[Stillinger-Weber (force field)] ordered Cd0.5Hg0.5S(100) slab (P-4m2, no. 115), 18.6 Å thin film: surface energy = 0.79 J/m2
[r2SCAN] AuPdZr4(110) slab (P4/mmm, no. 123), 7.0 Å thin film: surface energy = 1.86 J/m2
[BEEF-vdW] GdPd2Ge2 (Fmmm): density of states within about 0.4 eV of the Fermi level = 0.851 states/eV per atom, spin polarisation near the Fermi level = -40.71 %, largest spin moment on one atom = 6.762 μB
[MS1] In2PdZr(001) slab (Cmcm, no. 63), 10.4 Å thin film (remark: doubtful: it includes the strain energy of another functional's geometry): surface energy = 1.52 J/m2
[r2SCAN0] ZnVF5 (C2/c) (remark: doubtful): theoretical widest gap near the Fermi level = 4.958 eV
[MS1] Pb2AgClBr4(100) slab (C2/m, no. 12), 11.9 Å thin film (remark: doubtful: it includes the strain energy of another functional's geometry): surface energy = 0.11 J/m2
[PBEsol+DMFT] CoSbTe (P21/c): largest lasting moment of a d shell in the paramagnet = 0.100 μB, largest instantaneous moment of a d shell = 1.330 μB, mass enhancement of the quasiparticles = 1.245
[PBEsol] GaAuNi2, thin (100)-oriented layer, around 9 Å in thickness, indices relative to the ordered structure's axes, outermost Ni exchanged for Pd: mean distance to the nearest neighbour = 2.495 Å, height between the outermost atoms = 8.557 Å, distance from a replaced site to the nearest atom of the rest of the film = 2.465 Å